First-principles data

| crystal | symmetry | system | theory | remark | result |
|---|---|---|---|---|---|
| Ta2N | P-31m | Zn_i migration | PBEsol on r2SCAN geometries | not checked against measurements | barrier to migration parallel to the (001) plane 1.42 eV; 3D migration barrier 3.06 eV; solution energy at the highest saddle point, relative to bulk Zn 6.91 eV; energy of the true interstitial relative to the lowest-energy configuration, in which it occupies a host site 0.00 eV; direct interstitial hopping barrier (no intermediate substitutional configuration) 1.42 eV |
| diffusion of the interstitial H in bulk RhAl | - | - | DFT-PBEsol | the same calculation in r2SCAN missed its lab check | migration activation energy 0.35 eV |
| diffusion of the pair of substitutional C and a vacancy on Si sites along the Σ5 (310)[001] symmetric tilt grain boundary in fluorite CoSi2 | - | - | DFT-PBEsol | not checked against measurements; a path might leave an antisite behind; not relaxed in its magnetic state; a lower path may exist | diffusion barrier along [001] 2.04 eV; migration barrier along the easiest direction, referenced to bulk 0.67 eV; migration barrier in the easiest direction minus the bulk's, plus the segregation energy -1.93 eV |
| TaB2 | P6/mmm | Mo diffusing by the vacancy mechanism, substitutional on the Ta site, paired with V_Ta | PBEsol on r2SCAN geometries | not checked against measurements; activation energies built on it missed their lab check | barrier to migration parallel to the (001) plane 5.91 eV; upper limit on the migration energy for diffusion in all three dimensions 8.58 eV; energy of the highest solute–vacancy exchange transition state above the lowest-energy solute–vacancy pair 5.20 eV |
| diffusion of the pair of substitutional P and a vacancy on Si sites along the coincidence interface of tetragonal MoSi2(110) with Ti-terminated TiN(111) | - | matched at 4:9 surface cells, rotated by 0.1°, TiN strained by 0.9% and 0.6% | RPBE | the same calculation in r2SCAN missed its lab check; an idealized interface | diffusion barrier along [-111] 1.95 eV; in-plane diffusion barrier ⊥ [-111] 1.95 eV; migration barrier along the easiest direction, referenced to bulk 1.18 eV; migration barrier in the easiest direction minus the bulk's, plus the segregation energy -0.17 eV |
| WSi2 | I4/mmm | W vacancy | RPBE | the same calculation in r2SCAN missed its lab check on diffusion in compounds | Em in the basal plane 5.68 eV; migration energy Em (∥ c) 7.08 eV |
| Nb4N3 | I4/mmm | vanadium diffusing by the vacancy mechanism, substitutional on the Nb site, paired with V_Nb | DFT-r2SCAN | not checked against measurements; activation energies built on it missed their lab check | barrier to migration parallel to the (001) plane 3.36 eV; upper limit on the migration energy for diffusion in all three dimensions 4.26 eV; energy of the highest solute–vacancy exchange transition state above the lowest-energy solute–vacancy pair 2.97 eV |
| NiAl | Pm-3m | V migration by the vacancy mechanism, on Ni's site, paired with a vacancy of Ni | DFT-r2SCAN | not checked against measurements; an upper bound; activation energies built on it missed their lab check | 3D migration barrier 2.90 eV; energy of the highest solute–vacancy exchange transition state above the lowest-energy solute–vacancy pair 2.46 eV |